crystal & system & theory & remark & s-like net spin within the atom's PAW radius [electrons] & p-projected spin density integrated over the atomic PAW sphere [electrons] & d-projected spin population within the atomic PAW sphere [electrons] \\
\hline
low-density a-InGaZnO₄ model with ρ = 4.75 g·cm⁻³ & Ga atom (neighbours O at 1.83, 1.85 and 1.89 Å; nearest metal Ga at 2.90 Å; 1.66 Å from the defect) with the most spin in its sphere at an O vacancy (charge +1; the missing O was bonded to 2 Ga and 1 Zn; nearest metals Ga at 1.7 Å, Ga at 1.9 Å, Zn at 2.3 Å, Ga at 3.6 Å and In at 3.8 Å) & HSE06 on r2SCAN geometries & a learned potential made the glass; this form is never the stable one in HSE06 & 0.056 & 0.069 & 0.017 \\